First-principles data

Within r2SCAN, Ho<sub>2</sub>Fe<sub>3</sub>Al (space group R-3m, #166) is found to have a V/N of 17.0 Å³ per atom.